DFT results

## the reaction CCO* → CO* + C* on Mo(110)
harmonic transition-state theory on optB88-vdW//rev-vdW-DF2 results
remark: the same calculation in rev-vdW-DF2 missed its lab check on barriers
log10 of the rate constant of the forward reaction in s⁻¹ at 200 °C: 5.4
log10 of the rate constant of the forward reaction in s⁻¹ at 300 °C: 6.9
log10 of the rate constant of the forward reaction in s⁻¹ at 400 °C: 7.9
300 °C reverse rate constant per site at unit coverages, log10(k/s⁻¹): 3.4

## cyclo[C(C(C)(CH3))CHCC(C)CHCH]* → cyclo[C(C(C)(CH2))CHCC(C)CHCH]* + H* on Ru(10-11)
harmonic transition-state theory on optB88-vdW//rev-vdW-DF2 results
remark: the same calculation in rev-vdW-DF2 missed its lab check on barriers
log10 of the rate constant of the forward reaction in s⁻¹ at 200 °C: 4.3
log10 of the rate constant of the forward reaction in s⁻¹ at 300 °C: 5.8
log10 of the rate constant of the forward reaction in s⁻¹ at 400 °C: 6.9
300 °C reverse rate constant per site at unit coverages, log10(k/s⁻¹): 6.2